DFT results

α-zinc metaphosphate(100) surface, terminated by 2 O over P and O, from the bulk band edges by r2SCAN => conduction band minimum below the vacuum level 5.23 eV
topaz-type Al<sub>2</sub>GeO<sub>4</sub>F<sub>2</sub>(010) surface, terminated by F over AlO, from the bulk band edges by HSE06 => conduction band minimum below the vacuum level 4.43 eV
Ca<sub>4</sub>N<sub>2</sub>S(001) surface (Cmcm), terminated by CaS over Ca, from the bulk band edges by r2SCAN => conduction band minimum below the vacuum level 1.40 eV
triarsenic acid(01-1) surface (P-1), terminated by a half-occupied layer of H over H and O, from the bulk band edges by HSE06 => conduction band minimum below the vacuum level 3.15 eV
AlAgGeO<sub>4</sub>(112) surface (I-4), terminated by a half-occupied layer of O over AgAlGe, from the bulk band edges by r2SCAN => conduction band minimum below the vacuum level 4.25 eV
CuRhSnS4 (Imma), (001) surface, ending in Cu over Rh2S4, from the bulk band edges by r2SCAN => conduction band minimum below the vacuum level 4.61 eV
Al<sub>2</sub>C<sub>3</sub>N<sub>6</sub>(01-12) surface (R-3c), terminated by N over C, from the bulk band edges by HSE06 => conduction band minimum below the vacuum level 3.44 eV
Na4OI2 (I4/mmm), (210) surface, ending in Na4OI2 over Na4OI2, from the bulk band edges by r2SCAN => conduction band minimum below the vacuum level 1.34 eV
IrPdSr<sub>3</sub>O<sub>6</sub>(111) surface (C2/c), terminated by Sr over Sr and 2 O, from the bulk band edges by HSE06 => conduction band minimum below the vacuum level 1.54 eV
vanadium(V) fluoride(100) surface (Pnma), terminated by 2 F (out of VF<sub>2</sub>) over a half-occupied layer of F, a half-occupied layer of F, V, V (out of VF<sub>2</sub>), F, 3 F, 3 F, F, VF<sub>2</sub>, V and 4 F, from the bulk band edges by r2SCAN+rVV10 => conduction band minimum below the vacuum level 7.17 eV
Zn<sub>3</sub>MgO<sub>4</sub>(11-1) surface (Cm), terminated by MgZnO<sub>2</sub> over Zn<sub>2</sub>O<sub>2</sub>, from the bulk band edges by HSE06 => conduction band minimum below the vacuum level 3.35 eV
ZnCa<sub>3</sub>O<sub>4</sub>(112) surface (P4/mmm), terminated by CaO over CaZnO<sub>2</sub>, from the bulk band edges by r2SCAN => conduction band minimum below the vacuum level 1.09 eV
fluorite hafnium(IV) oxide(211) surface, terminated by O (out of HfO<sub>2</sub>) over HfO (out of HfO<sub>2</sub>) and HfO<sub>2</sub>, from the bulk band edges by r2SCAN => conduction band minimum below the vacuum level 3.30 eV [expt.: HfO2 (phase not stated): electron affinity = 2.5 eV]
Sr<sub>3</sub>BaS<sub>4</sub>(001) surface (P4/mmm), terminated by BaS over SrS, from the bulk band edges by r2SCAN+rVV10 => conduction band minimum below the vacuum level 1.55 eV
IrRuBiBa<sub>3</sub>O<sub>9</sub>(110) surface (Cc), terminated by BaBi<sub>1.5</sub> (out of Ba<sub>2</sub>Bi<sub>2</sub>) over O, 2 O and 2 O, from the bulk band edges by HSE06 => conduction band minimum below the vacuum level 2.06 eV
CaTaO2N (Pmc21), (010) surface, ending in 2 O over O, from the bulk band edges by HSE06 => conduction band minimum below the vacuum level 2.94 eV
Ba2Y2O5 (C2/m), (010) surface, ending in Ba2Y2O5 over Ba2Y2O5, from the bulk band edges by HSE06 => conduction band minimum below the vacuum level 0.04 eV
Al<sub>5</sub>AgSe<sub>8</sub>(001) surface (P-42m), terminated by a half-occupied layer of Ag over 2 Se, from the bulk band edges by HSE06 => conduction band minimum below the vacuum level 3.39 eV
BaYCuTe3 (Cmcm), (011) surface, ending in Cu over Te, from the bulk band edges by r2SCAN+rVV10 => conduction band minimum below the vacuum level 4.27 eV
LiNbO3-type ZnGeO3 (R3c), (11-20) surface, ending in O over O and O, from the bulk band edges by r2SCAN => conduction band minimum below the vacuum level 5.76 eV
defect chalcopyrite zinc gallium sulfide(110) surface, terminated by a half-occupied layer of GaS<sub>2</sub> over ZnGaS<sub>2</sub>, from the bulk band edges by HSE06 => conduction band minimum below the vacuum level 3.91 eV
SrAlNbO5 (C2/c), (001) surface, ending in half a plane of SrAlO over O, from the bulk band edges by r2SCAN => conduction band minimum below the vacuum level 2.75 eV
CdCu<sub>2</sub>SiTeSe<sub>3</sub>(110) surface (Cm), terminated by a half-occupied layer of Te over Cd, from the bulk band edges by HSE06 => conduction band minimum below the vacuum level 3.65 eV
LiCa3OsO6 (R-3c), (11-20) surface, ending in Ca2O2 over Ca, from the bulk band edges by r2SCAN => conduction band minimum below the vacuum level 1.70 eV